At the r2SCAN+rVV10 level, bis(ethylcyclopentadienyl)ruthenium adsorbed on a full inhibitor layer of 1-hexene (bound by BuCHCH2 → C6H11* + ½ H2; 4.4 per nm²), less one molecule per cell, on bare Ru(0001) (1.57 nm² cell) shows a shortest hydrogen–ruthenium distance, from the molecule to the surface of 2.72 Å, a z(Ru, precursor) − z(top heavy atom, undisturbed layer) of 0.7 Å and a sum of the Bader net atomic charges over the adsorbed molecule of -0.02 e.
At the optB88-vdW//r2SCAN+rVV10 level, the reaction MoCl5 → MoCl4* + Cl* at a full inhibitor layer of butanal (bound by butanal + H* → C4H9O*; 3.0 per nm²), less one molecule per cell, on hydroxylated m-ZrO2(-111) with 4.5 bridging OH/nm² (1.33 nm² cell) (remark: not checked against measurements; in the adsorbed product the ligand only bridges to the surface; other bonds change too) shows a ΔE, separated reactants → adsorbed products of -3.12 eV.
At the transition-state theory on ωB97M-V//r2SCAN+rVV10 level, the reaction AlH3(NMe3) → AlH3* + NMe3 (AlH3(NMe3) = trihydrido(trimethylamine)aluminium) at a full inhibitor layer of (dimethylamino)trimethylsilane (bound by SiMe3(NMe2) + H* → SiC3H9* + C2H7N; 2.8 per nm²) on a-SiO2 (4.1 OH/nm²) (1.45 nm² cell, gas at 10 Pa) (remark: not checked against measurements; from a constrained structure, not a true saddle; one patch of a glass that a learned potential made; the products lie above the transition state; the slab has a lower form; with estimated vibrations) shows a log10(r_net / s⁻¹) per site at 150 °C, competing reactions neglected of -2.5, a log10(r_net / s⁻¹) per site at 250 °C, competing reactions neglected of -1.3 and a log10(r_net / s⁻¹) per site at 350 °C, competing reactions neglected of -0.6.
According to transition-state theory on r2SCAN+rVV10, bis(2,4-dimethylpentadienyl)ruthenium adsorbed on a full inhibitor layer of aniline (bound by aniline → C6H6N* + ½ H2; 5.4 per nm²), less one molecule per cell, on clean (111) surface of copper (1.48 nm² cell, gas at 10 Pa) (remark: not checked against measurements; with estimated vibrations) has a log10 θ_eq of the intact molecule at 250 °C, neglecting reactions of -10.3.
According to transition-state theory on optB88-vdW//r2SCAN+rVV10, the reaction O-H* + GaMe3 → O-GaMe2* + CH4 (GaMe3 = trimethylgallium) at a full inhibitor layer of butanethiol (bound by BuSH + OH* → C4H9S* + H2O; 3.3 per nm²), less one molecule per cell, on a-HfO2 (6.7 OH/nm²) (1.19 nm² cell, gas at 10 Pa) (remark: not checked against measurements; one patch of a glass that a learned potential made; with estimated vibrations) has a log10(r_net / s⁻¹) per site at 150 °C, competing reactions neglected of -0.3, a log10(r_net / s⁻¹) per site at 250 °C, competing reactions neglected of -0.6 and a log10(r_net / s⁻¹) per site at 350 °C, competing reactions neglected of -0.8.
At the rev-vdW-DF2//r2SCAN+rVV10 level, the reaction B2H6 → B2H5* + H* (with further changes of bonds) on H/Ge(100)-(2×1) at one H per dimer atom (1.28 nm² cell) (remark: not checked against measurements; other bonds change too) shows a ΔE, separated reactants → adsorbed products of 1.38 eV.
According to HSE06-D3(BJ)//r2SCAN+rVV10, the reaction Ge-H* + MoF6 → Ge-F* + MoHF5 on Si0.5Ge0.5(100)-(2×1) with the dangling bond of each dimer atom saturated by one H (1.22 nm² cell) (remark: not checked against measurements; one random arrangement of the alloy) has a ΔE, separated reactants → adsorbed products of 0.01 eV, a reaction energy including product desorption, relative to the separated reactants of 0.74 eV and an energy cost of desorbing the volatile by-product of 0.73 eV.
At the transition-state theory on r2SCAN+rVV10 level, the reaction MoO2Cl2 → MoO2Cl* + Cl* at a full inhibitor layer of butanethiol (bound by BuSH → C4H9S* + ½ H2; 6.1 per nm²), less one molecule per cell, on clean (110) surface of tungsten (1.48 nm² cell, gas at 10 Pa) (remark: not checked against measurements; from a constrained structure, not a true saddle; the adsorbed precursor is ionized, so this holds only at about one per cell; the inhibitors move aside, over an unknown barrier; the reference layer relaxed to a lower form; the top may be a constrained point on the way into the layer; with estimated vibrations) shows a log10(r_net / s⁻¹) per site at 250 °C, competing reactions neglected of 4.2, a log10(r_net / s⁻¹) per site at 400 °C, competing reactions neglected of 4.1 and a log10(r_net / s⁻¹) per site at 550 °C, competing reactions neglected of 3.8.
According to ωB97M-V//r2SCAN+rVV10, bis(1-dimethylamino-2-propoxo)copper adsorbed on amorphous Si3N4 with 4.3 NH2 and 4.3 NH per 100 Å² of surface (2.33 nm² cell) (remark: not checked against measurements; one patch of a glass that a learned potential made; the slab has a lower form) has an E_ads of the molecule (negative = bound) of -1.44 eV.
At the transition-state theory on rev-vdW-DF2//r2SCAN+rVV10 level, (ethylcyclopentadienyl)(pyrrolyl)ruthenium adsorbed on a full inhibitor layer of acetic acid (bound by AcOH → C2H3O2* + ½ H2; 5.6 per nm²), less one molecule per cell, on clean TiN (100) facet (1.78 nm² cell) (remark: not checked against measurements; its electronic state is in doubt; with estimated vibrations) shows an Arrhenius desorption activation energy of the intact molecule at 250 °C of 1.14 eV, a base-10 logarithm of the rate constant for desorption of the intact molecule in s⁻¹ at 150 °C of 4.3, a base-10 logarithm of the rate constant for desorption of the intact molecule in s⁻¹ at 250 °C of 7.0 and a base-10 logarithm of the rate constant for desorption of the intact molecule in s⁻¹ at 350 °C of 8.7.
At the rev-vdW-DF2//r2SCAN+rVV10 level, the reaction RuCp2 → C10H9Ru* + H* (by C-H scission, on the surface's metal atoms; RuCp2 = bis(cyclopentadienyl)ruthenium) on Mo(110) with a (2×1) overlayer of 0.5 ML O in threefold hollow sites (1.12 nm² cell) (remark: not checked against measurements) shows a ΔE, separated reactants → adsorbed products of -0.72 eV.
At the transition-state theory on r2SCAN+rVV10 level, the reaction Mo(PhEt)2 → C16H19Mo* + H* (by C-H scission, on the surface's metal atoms; Mo(PhEt)2 = bis(ethylbenzene)molybdenum) on bare cubic TaN(100), distorted (1.54 nm² cell, gas at 10 Pa) (remark: this method missed its lab check on sticking probabilities; a higher saddle may lie on the way; a structure isn't fully relaxed; the ideal slab's distortion is peculiar to this cell) shows a base-10 logarithm of the reverse rate coefficient in s⁻¹ at 250 °C of -2.5 and a log10 of the reactive sticking coefficient at 250 °C of 0.0.
At the transition-state theory on optB88-vdW//r2SCAN+rVV10 level, bis(cyclopentadienyl)ruthenium adsorbed on bare TiC(100) (1.21 nm² cell, gas at 10 Pa) (remark: not checked against measurements) shows a log10 θ_eq of the intact molecule at 250 °C, neglecting reactions of -6.1.
At the r2SCAN+rVV10 level, bis(ethylcyclopentadienyl)ruthenium adsorbed on a full inhibitor layer of butylphosphonic acid (bound by BuPO3H2 → PC4H10O3* + H*; 2.8 per nm²) on wurtzite CoO(0001) with 5.7 bridging OH per nm² (a model of native cobalt oxide) (1.40 nm² cell) shows a shortest hydrogen–oxygen distance, from the molecule to the surface of 2.43 Å, a z(Ru, precursor) − z(top heavy atom, undisturbed layer) of -0.6 Å and a sum of the Bader net atomic charges over the adsorbed molecule of 0.02 e.
At the transition-state theory on optB88-vdW//r2SCAN+rVV10 (no better than guessing on published processes) level, the initial uptake of bis(1-dimethylamino-2-propoxo)copper with no inhibitor on bare copper(111) versus amorphous SiO2, OH coverage 4.1 nm⁻² (precursor at 10 Pa) (remark: r2SCAN+rVV10 missed its lab check on sticking probabilities; first steps on ideal surfaces, not a film's selectivity; one patch of a glass that a learned potential made; the slab has a lower form; this approach missed its lab check on selectivity; uptake on Cu(111) may be too high) shows a lg of the substrate-to-substrate uptake rate ratio, Cu(111) divided by SiO2, T = 150 °C of 0.0, a lg of the substrate-to-substrate uptake rate ratio, Cu(111) divided by SiO2, T = 250 °C of 0.0 and a lg of the substrate-to-substrate uptake rate ratio, Cu(111) divided by SiO2, T = 350 °C of 0.0.
According to transition-state theory on r2SCAN+rVV10, methoxo(methyl)bis(methylcyclopentadienyl)hafnium adsorbed on 2×1 reconstruction of Si(100) with one NH2 and one H coadsorbed on each dimer and NH2 at the same end of every dimer in a row (1.18 nm² cell, gas at 10 Pa) (remark: not checked against measurements; crowded by its periodic images) has a log10 θ_eq of the intact molecule at 250 °C, neglecting reactions of -8.5.